First-principles data

crystal, space group, system, method, remark, highest Γ-point phonon frequency [1/cm]
InAlSb2 (indium aluminum antimonide), R3m, under biaxial strain of +2% in the (0001) plane, PET-OMAD-S (machine-learned potential), without LO-TO splitting, 305
InNaS (indium sodium sulfide), R-3m, -, PET-OMat-S (machine-learned potential), without LO-TO splitting, 395
Rh2NiAl4, R-3m, -, hybrid DFT (HSE06), without LO-TO splitting, 363
TaCu, Pm-3m, -, EAM (force field), without LO-TO splitting, 215
alpha-aluminium hydride, -, -, DFT-PBEsol, without LO-TO splitting, 1937
YIrIn, C2/m, -, PET-OMat-S (machine-learned potential), doubtful: it relaxed to a cell whose proportions differ from the given one's by over 8%; without LO-TO splitting, 177
Mn2W3Sn, Cmmm, -, PET-OMat-S (machine-learned potential), without LO-TO splitting, 232
tetragonal CHN, -, -, r²SCAN+D3(BJ), without LO-TO splitting, 3204
intermetallic Y2PdMn3Al4, P-4m2, -, DFT-PBEsol, without LO-TO splitting, 357
Mg3Y3AuSi2 (magnesium yttrium gold silicide), P-62m, -, DFT-PBEsol, without LO-TO splitting, 307
ScInAl2N4 (scandium indium aluminum nitride), P3m1, "uniaxial ε_[0001] = -3%, ε⊥ = 0", DFT-PBEsol, without LO-TO splitting, 806
VMoAlGe3 (vanadium molybdenum aluminum germanide), Cm, -, MACE-MPA-0 (machine-learned potential), without LO-TO splitting, 306
intermetallic LaCu5, F-43m, -, DFT-PBEsol, without LO-TO splitting, 279
intermetallic Ti2Rh2GaAl, P-6m2, -, hybrid DFT (HSE06), without LO-TO splitting, 336
YLiO2 (yttrium lithium oxide), P6_3/mmc, -, MACE-MPA-0 (machine-learned potential), without LO-TO splitting, 859
CuV2O6 (copper(II) metavanadate), Amm2, -, DFT-PBEsol, without LO-TO splitting, 1058
intermetallic CoSnAl2, Cmcm, -, DFT-PBEsol, without LO-TO splitting, 335
Zr5NbC5 (zirconium niobium carbide), C2/m, -, DFT-PBEsol, without LO-TO splitting, 609
CoIn2TiO6 (cobalt indium titanium oxide), R3, -, CHGNet 0.3.0 (machine-learned potential), without LO-TO splitting, 581
AuGaO2 (gold gallium oxide), P6_3/mmc, -, MACE-MPA-0 (machine-learned potential), without LO-TO splitting, 583
Ga4Al3Sb4As3, Imm2, -, DFT-PBEsol, without LO-TO splitting, 353
intermetallic Pd4NiCuSn2, Pmmm, under +1.5% shear between [010] and [001], MACE-MPA-0 (machine-learned potential), without LO-TO splitting, 193
NaLaCu2I6 (sodium lanthanum copper iodide), R-3, -, PET-OMat-S (machine-learned potential), without LO-TO splitting, 169
YGaAl2N4, C2/m, -, SevenNet-0 (machine-learned potential), without LO-TO splitting, 696
W3VCrN5 (tungsten vanadium chromium nitride), R3m, -, PET-OMat-S (machine-learned potential), not the ground state; without LO-TO splitting, 634
Co4Sn, R-3m, -, DFT (r2SCAN), without LO-TO splitting, 252
CS14, R-3m, at 1.5 GPa, PET-OMat-S+D3(BJ) (machine-learned potential), without LO-TO splitting, 1517
LiBiS (lithium bismuth sulfide), P2_1/m, -, DFT (LDA), without LO-TO splitting, 407
intermetallic NiAu5In2, Pmm2, -, MACE-MPA-0 (machine-learned potential), without LO-TO splitting, 141
intermetallic Nb2RuTi3, P6_3/mmc, -, PET-OMat-S (machine-learned potential), without LO-TO splitting, 410
cubic tantalum monocarbide, -, -, DFT-PBEsol, without LO-TO splitting, 564
MgGaSiN3, Cc, -, MACE-MPA-0 (machine-learned potential), without LO-TO splitting, 835